[LAK on r2SCAN geometries] amorphous indium gallium zinc oxide with an atomic ratio of In:Ga:Zn = 2:1:1, O atom (bonded to 1 In, 2 Ga and 1 Zn; to 2 Ga and 1 Zn without the defect; 3.22 Å from the defect) at an O vacancy holding two H (charge +2; as one H on metal and a hydroxyl; the missing O was bonded to 2 Ga and 1 Zn; nearest metals Ga at 1.8 Å, Ga at 1.9 Å, Zn at 2.1 Å, Ga at 2.5 Å and Ga at 3.7 Å) (remark: such values missed their lab check; a learned potential made the glass): ¹⁷O quadrupole coupling C_Q (eQV_zz/h) = -3.42 MHz
[HSE06 on r2SCAN geometries] amorphous In-Ga-Zn oxide (In:Ga:Zn = 1:4:1), O atom (bonded to 2 Ga and 1 Zn; 3.81 Å from the defect) at interstitial H (charge -1; as H on metal; nearest metals Ga at 1.5 Å, Zn at 1.7 Å, Ga at 2.9 Å, Ga at 3.3 Å and Ga at 3.4 Å) (remark: such values missed their lab check; a learned potential made the glass; usually not the lowest form at this charge): ¹⁷O quadrupole coupling C_Q (eQV_zz/h) = 5.17 MHz
[r2SCAN] amorphous InGaZnO4, O atom (bonded to 1 In, 1 Ga and 2 Zn; to 1 In and 2 Zn without the defect; 3.66 Å from the defect) at interstitial H (charge -1; as a hydroxyl; nearest metals Zn at 2.6 Å, Zn at 2.7 Å, In at 2.7 Å, Ga at 3.1 Å and Ga at 3.3 Å) (remark: such values missed their lab check; a learned potential made the glass; metals trap two of the electrons, and in HSE06 such forms are almost never as stable as charge +1; includes a lasting rearrangement of the glass): ¹⁷O quadrupole coupling C_Q (eQV_zz/h) = -2.23 MHz, asymmetry parameter of the nuclear quadrupole interaction = 0.53
[HSE06 on r2SCAN geometries] amorphous indium gallium zinc oxide with an atomic ratio of In:Ga:Zn = 5:1:3, O atom (bonded to 3 In; 1.68 Å from the defect) at interstitial H (charge +1; as a hydroxyl; nearest metals In at 2.5 Å, In at 2.6 Å, In at 2.7 Å, In at 2.7 Å and In at 3.0 Å) (remark: such values missed their lab check; a learned potential made the glass): ¹⁷O quadrupole coupling C_Q (eQV_zz/h) = -4.31 MHz
[r2SCAN] amorphous gallium zinc oxide with an atomic Ga:Zn ratio of 1:1, O atom (neighbours Ga at 1.81 Å (which has 4 O), Zn at 1.86 Å (3 O), Zn at 1.96 Å (4 O); 2.75 Å from the defect) at an O vacancy holding one H (charge +1; as H on metal; the missing O was bonded to 2 Ga and 2 Zn; nearest metals Ga at 1.8 Å, Zn at 2.0 Å, Ga at 2.5 Å, Zn at 2.7 Å and Zn at 2.9 Å) (remark: such values missed their lab check; a learned potential made the glass): ¹⁷O quadrupole coupling C_Q (eQV_zz/h) = 5.35 MHz, asymmetry parameter of the nuclear quadrupole interaction = 0.54
[LAK on r2SCAN geometries] amorphous indium gallium zinc oxide with an atomic ratio of In:Ga:Zn = 2:2:1, O atom (bonded to 2 In and 1 Zn at 1.89 to 2.06 Å), quenched sample no. 6, free of defects (remark: such values missed their lab check; a learned potential made the glass): ¹⁷O quadrupole coupling C_Q (eQV_zz/h) = 5.06 MHz
[HSE06 on r2SCAN geometries] amorphous indium zinc oxide with an atomic In:Zn ratio of 1:3, O atom (bonded to 2 In and 2 Zn; 2.87 Å from the defect) at an O vacancy (charge 0; the missing O was bonded to 2 In and 1 Zn; nearest metals Zn at 1.6 Å, In at 1.9 Å, In at 2.3 Å, Zn at 2.7 Å and Zn at 3.1 Å) (remark: such values missed their lab check; a learned potential made the glass; it may ionize in a larger cell): ¹⁷O quadrupole coupling C_Q (eQV_zz/h) = -2.51 MHz
[LAK on r2SCAN geometries] amorphous In-Zn oxide (In:Zn = 1:1), O atom (bonded to 1 In and 3 Zn at 1.91 to 2.25 Å), defect-free, quenched sample 2 (remark: such values missed their lab check; a learned potential made the glass; the sign means little, as η is near 1): ¹⁷O quadrupole coupling C_Q (eQV_zz/h) = -1.06 MHz
[HSE06 on r2SCAN geometries] amorphous indium gallium zinc oxide with an atomic ratio of In:Ga:Zn = 1:3:2, O atom (bonded to 1 In, 2 Ga and 1 Zn at 1.96 to 2.19 Å), quenched sample no. 5, free of defects (remark: such values missed their lab check; a learned potential made the glass): ¹⁷O quadrupole coupling C_Q (eQV_zz/h) = -1.63 MHz
[r2SCAN] amorphous indium zinc oxide with an atomic In:Zn ratio of 1:2, O atom (bonded to 1 In and 3 Zn; 3.27 Å from the defect) at an O vacancy (charge 0; the missing O was bonded to 2 In and 2 Zn; nearest metals Zn at 1.7 Å, In at 1.8 Å, In at 2.1 Å, Zn at 2.9 Å and Zn at 3.5 Å) (remark: such values missed their lab check; a learned potential made the glass; it may ionize in a larger cell): ¹⁷O quadrupole coupling C_Q (eQV_zz/h) = 2.34 MHz, asymmetry parameter of the nuclear quadrupole interaction = 0.11
[LAK on r2SCAN geometries] amorphous Ga2O3, O atom (bonded to 3 Ga; 3.87 Å from the defect) at an O vacancy holding one H (charge -1; as H on metal; the missing O was bonded to 3 Ga; nearest metals Ga at 1.5 Å, Ga at 1.7 Å, Ga at 2.2 Å, Ga at 2.9 Å and Ga at 3.4 Å) (remark: such values missed their lab check; a learned potential made the glass; metals trap two of the electrons, and in HSE06 such forms are almost never as stable as charge +1; includes a lasting rearrangement of the glass): ¹⁷O quadrupole coupling C_Q (eQV_zz/h) = 4.81 MHz
[HSE06 on r2SCAN geometries] amorphous indium gallium zinc oxide with an atomic ratio of In:Ga:Zn = 1:3:6, O atom (bonded to 1 In, 1 Ga and 1 Zn; 2.86 Å from the defect) at an O vacancy holding one H (charge -1; as H on metal; the missing O was bonded to 1 Ga and 3 Zn; nearest metals Ga at 1.7 Å, Zn at 2.0 Å, Zn at 2.7 Å, Zn at 3.1 Å and Zn at 3.2 Å) (remark: such values missed their lab check; a learned potential made the glass; it may ionize in a larger cell; metals trap two of the electrons, and in HSE06 such forms are almost never as stable as charge +1): ¹⁷O quadrupole coupling C_Q (eQV_zz/h) = 5.69 MHz
[r2SCAN] amorphous indium gallium zinc oxide with an atomic ratio of In:Ga:Zn = 3:1:1, O atom (bonded to 2 In, 1 Ga and 1 Zn; to 2 In and 1 Ga without the defect; 2.77 Å from the defect) at interstitial H (charge +1; as a hydroxyl; nearest metals Zn at 2.5 Å, In at 2.7 Å, Zn at 2.7 Å, In at 2.8 Å and Zn at 2.8 Å) (remark: such values missed their lab check; a learned potential made the glass): ¹⁷O quadrupole coupling C_Q (eQV_zz/h) = 2.86 MHz, asymmetry parameter of the nuclear quadrupole interaction = 0.48
[HSE06 on r2SCAN geometries] amorphous indium gallium zinc oxide with an atomic ratio of In:Ga:Zn = 3:1:2, O atom (bonded to 3 In and 1 Zn at 1.87 to 2.59 Å), quenched sample no. 1, free of defects (remark: such values missed their lab check; a learned potential made the glass): ¹⁷O quadrupole coupling C_Q (eQV_zz/h) = 4.25 MHz
[r2SCAN] amorphous indium gallium zinc oxide with an atomic ratio of In:Ga:Zn = 5:1:6, O atom (bonded to 4 Zn; 3.29 Å from the defect) at an O vacancy holding one H (charge +1; as H on metal; the missing O was bonded to 1 In, 1 Ga and 1 Zn; nearest metals Ga at 1.8 Å, Zn at 2.0 Å, In at 2.5 Å, Zn at 3.3 Å and In at 3.8 Å) (remark: such values missed their lab check; a learned potential made the glass): ¹⁷O quadrupole coupling C_Q (eQV_zz/h) = 2.39 MHz, asymmetry parameter of the nuclear quadrupole interaction = 0.76
[LAK on r2SCAN geometries] amorphous In2O3, O atom (bonded to 4 In; to 3 In without the defect; 3.79 Å from the defect) at interstitial H (charge -1; as a hydroxyl; nearest metals In at 2.6 Å, In at 2.7 Å, In at 2.8 Å, In at 2.9 Å and In at 2.9 Å) (remark: such values missed their lab check; a learned potential made the glass; it may ionize in a larger cell; metals trap two of the electrons, and in HSE06 such forms are almost never as stable as charge +1; includes a lasting rearrangement of the glass): ¹⁷O quadrupole coupling C_Q (eQV_zz/h) = -1.44 MHz